Within transition-state theory on PBEsol with r²SCAN+rVV10's prefactor, a single iridium adatom on gold (111) subjected to 3% in-plane biaxial compression (remark: not checked against measurements; functionals disagree on its spin; only a scale, as the barrier is under 3 kT) is found to have a rate constant k_hop(250 °C) per path, easiest direction of 1.9e+11 s⁻¹ and a rate constant k_hop(400 °C) per path, easiest direction of 3.5e+11 s⁻¹.